Computed values

a-HfO₂ with an OH site density of 6.7 sites/nm², reaction O-H* + RuCpEt(CO)2 → O-RuEt(CO)2* + CpH (RuCpEt(CO)2 = dicarbonyl(cyclopentadienyl)(ethyl)ruthenium), simulation cell cross-section 1.19 nm²
functional: r2SCAN+rVV10
remark: one patch of a glass that a learned potential made
interatomic distance across the newly formed Ru–O bond in the relaxed product: 2.15 Å

InGaZnO₄ in the amorphous phase, O atom (bonded to 1 In, 1 Ga and 1 Zn; 2.92 Å from the defect) at an O vacancy holding one H (charge -1; as H on metal; the missing O was bonded to 2 In and 1 Zn; nearest metals In at 1.9 Å, Zn at 2.2 Å, In at 2.2 Å, Ga at 3.3 Å and Ga at 3.6 Å)
functional: LAK on r2SCAN geometries
remark: such values missed their lab check; a learned potential made the glass; it may ionize in a larger cell; metals trap two of the electrons, and in HSE06 such forms are almost never as stable as charge +1; includes a lasting rearrangement of the glass
¹⁷O quadrupolar coupling constant C_Q: 5.07 MHz

ZrO₂ with the monoclinic P21/c structure and dual cation substitution by Ga (12.5%) and Ta (12.5%), fully relaxed, single Zr₂₄Ga₄Ta₄O₆₄ SQS
functional: r2SCAN+rVV10
average Bader charge of Ga: 2.02 e
average Bader charge of Zr: 2.68 e
average Bader charge of Ta: 3.03 e
average Bader charge of O: -1.32 e

Al(CH₃)₂F(a) → Al(CH₃)₂(a) + F(a) on the Mo(110) facet
functional: r2SCAN+rVV10//rev-vdW-DF2
remark: this method puts whole depositions too far uphill; a pose with a barely broken bond is lower
reaction energy for separately adsorbed reactants and products: 0.38 eV

α-quartz silicon dioxide [P3₂21, no. 154], complex of a vacant Si site and substitutional F on the O site (Va_Si–F_O), charge 0, spin 1/2, about C1 symmetry, nucleus: O with 1 Si at 1.65 Å, with the most spin
functional: r2SCAN on HSE06 geometries
remark: in a test radical the isotropic part was over 25% off the all-electron value
isotropic hyperfine interaction with the oxygen-17 nucleus: -92.4 MHz
¹⁷O dipolar hyperfine coupling T (A∥ = a_iso + 2T): -133 MHz

gallium(III) phosphide, native Ga interstitial (Gaᵢ), charge +2, spin 1/2, about Td symmetry, nucleus: Ga with 4 P at 2.34 to 2.45 Å, 4.86 Å from the atom with the most spin, mean of 4 alike
functional: r2SCAN on HSE06 geometries
remark: the isotropic part lacks core polarization; in a test radical the isotropic part was over 25% off the all-electron value
isotropic hyperfine parameter a(⁶⁹Ga): 176 MHz
dipolar hyperfine coupling T(⁶⁹Ga) (A∥ = A_iso + 2T): 17.8 MHz

gas-phase reaction ScCp2F → ScCp2 + F
functional: a collision-limit estimate on ωB97M-V//PBE0-D3(BJ)
remark: not checked against measurements
upper-limit estimate of log10(k∞ / s⁻¹) at T = 200 °C: -50.7
upper-limit estimate of log10(k∞ / s⁻¹) at T = 300 °C: -38.9
upper-limit estimate of log10(k∞ / s⁻¹) at T = 400 °C: -30.6

Si₄O₅N₂/Si(001), Si dangling bond (backed by three Si, a model of the Pb1 centre) near the interface, 1.0 Å into the Si from interface 2, total charge +1, reaction: Si-H + H in a bond of the channel → bare Si + H2
functional: HISS + transition-state theory with a kT/h prefactor
remark: one path at one site in one model; the H2 is bound to the site; the reactants have a lower arrangement; the same calculation in HSE06 missed its lab check
lg(kf/s⁻¹), ZPE-corrected, at 125 °C: 4.5
lg(kf/s⁻¹), ZPE-corrected, at 400 °C: 8.2